DFT results

monoclinic (P21/c) HfO2 with Ca on 6.25% of the cation sites and Mo on 6.25% of the cation sites, stress-free, one quasi-random Hf28Ca2Mo2O64 cell
functional: HSE06 on r2SCAN+rVV10 geometries
remark: not checked against measurements
highest occupied state relative to that of the ferroelectric Pca2_1 phase (anion alignment): 0.01 eV
anion-aligned conduction band edge, with the polar Pca21 phase's conduction band edge as zero: -0.12 eV